Within DFT (r2SCAN), Sr2Pt2Sn (space group C2/c) is found to have a Sr-site V<sub>zz</sub> of 6.53 ×10²¹ V/m², a strontium electric field gradient (EFG) asymmetry parameter of 1, an absolute value of the nuclear quadrupole coupling constant of strontium of 48.1 MHz, a maximum strontium nuclear quadrupole resonance (NQR) frequency of 7.34 MHz, a Sn-site V<sub>zz</sub> of 2.51 ×10²¹ V/m² and a tin electric field gradient (EFG) asymmetry parameter of 0.58.
Within DFT (r2SCAN), Ca<sub>2</sub>RhO<sub>3</sub> (space group Immm, orthorhombic) is found to have a Ca-site V<sub>zz</sub> of 1.58 ×10²¹ V/m², a calcium electric field gradient (EFG) asymmetry parameter of 0.42, an absolute value of the nuclear quadrupole coupling constant of calcium of 1.56 MHz, a maximum calcium nuclear quadrupole resonance (NQR) frequency of 0.327 MHz, a Rh-site V<sub>zz</sub> of 4.69 ×10²¹ V/m² and a rhodium electric field gradient (EFG) asymmetry parameter of 0.92.